Simulation summary

r²SCAN gives C1 Cr1 Ga1 Mn1 [P-6m2] a magnetic moment per atom of 0.0 μB/atom. r²SCAN predicts that Th4AmO10 [I4/mmm] has a ⟨V_Bader⟩(Th) of 17.0 Å^3, a ⟨V_Bader⟩(Am) of 15.7 Å^3 and a ⟨V_Bader⟩(O) of 13.1 Å^3. r²SCAN gives Nb1 Ru4 Sc3 [I4/mmm] a resistivity × MFP, worst axis of 13.3 ×10⁻¹⁶ Ω m². r2SCAN+rVV10 predicts that Na1 Np3 Rb4 S8 [R-3m] has a degree of spin polarization of the current of 100 %. r²SCAN gives Al1 Mn1 Pd5 [P4/mmm] a resistivity × MFP, worst axis of 19.7 ×10⁻¹⁶ Ω m². r²SCAN gives La2 Ni1 Zn3 [Pmm2] an average volume per atom of 22 A^3/atom. r²SCAN predicts that Ir2 Mo1 Ti3 [P4/mmm] has an average volume per atom of 15 A^3/atom. r²SCAN gives Au1 Ca1 Ga2 Zn1 [Imm2] an abs. cross section per particle volume (small sphere in water, 400–700 nm) of 17 μm²/μm³ and an abs. cross section per particle volume (small sphere in water, 700–1350 nm) of 6.0 μm²/μm³.